Computed values

Compound & Space group & Case & Method & Result \\
\hline
Fe6Co2PtNi3 & Pm & -1.2% biaxial strain in the (001) plane & SevenNet-0 (machine-learned potential) & energy difference ΔE with respect to the unstrained lattice 1.717 meV/atom; avg. in-plane stress (+ = tension) -1.979 GPa \\
wurtzite SiGe & - & -1.6% (0001) biaxial strain & DFT-PBEsol & energy difference ΔE with respect to the unstrained lattice 7.340 meV/atom; avg. in-plane stress (+ = tension) -3.479 GPa \\
monoclinic Sc5InN6 & C2/m, No. 12 & +0.8% (001) biaxial strain & PET-OMAD-S (machine-learned potential) & energy difference ΔE with respect to the unstrained lattice 1.779 meV/atom; avg. in-plane stress (+ = tension) 3.093 GPa \\
trigonal Al3As2Sb & P3m1, No. 156 & -3% (11-20) biaxial strain & PBE+D3 & energy difference ΔE with respect to the unstrained lattice 19.06 meV/atom; avg. in-plane stress (+ = tension) -4.072 GPa \\
clausthalite (lead(II) selenide) & - & +2% uniaxial deformation along [110] & rev-vdW-DF2 & energy difference ΔE with respect to the unstrained lattice 1.909 meV/atom; uniaxial stress (tension positive) 1.064 GPa \\
orthorhombic SrSi6N8 & Imm2, No. 44 & uniaxial strain ∥ [001]: -4.5%, transverse dimensions constant & DFT-PBEsol & energy difference ΔE with respect to the unstrained lattice 27.10 meV/atom; uniaxial stress (tension positive) -16.35 GPa \\
PbZrO3 & Amm2 & -1% biaxial strain in the (001) plane & PET-MAD-S 1.6 (machine-learned potential) & energy difference ΔE with respect to the unstrained lattice 2.526 meV/atom; avg. in-plane stress (+ = tension) -2.796 GPa \\
cubic KNaSbNbO6 & F-43m, No. 216 & +1.5% (110) biaxial strain & DFT-PBE & energy difference ΔE with respect to the unstrained lattice 5.556 meV/atom; avg. in-plane stress (+ = tension) 4.774 GPa \\
3R-molybdenum disulphide & R3m, No. 160 & +0.75% (0001) biaxial strain & SevenNet-l3i5+D3(BJ) (machine-learned potential) & energy difference ΔE with respect to the unstrained lattice 1.621 meV/atom; avg. in-plane stress (+ = tension) 1.960 GPa \\
KLaRu2O6 & Amm2 & +1.2% biaxial strain in the (001) plane & DFT-PBEsol & energy difference ΔE with respect to the unstrained lattice 3.711 meV/atom; avg. in-plane stress (+ = tension) 4.127 GPa \\
monoclinic Ge4S3Se5 & C2, No. 5 & +2% (001) biaxial strain & SevenNet-l3i5 (machine-learned potential) & energy difference ΔE with respect to the unstrained lattice 2.727 meV/atom; avg. in-plane stress (+ = tension) 0.756 GPa \\
Ni3In2 & R-3m & +2.4% shear strain between [11-20] and [1-100] & PET-OMAD-S (machine-learned potential) & energy difference ΔE with respect to the unstrained lattice 1.460 meV/atom; shear stress 1.323 GPa \\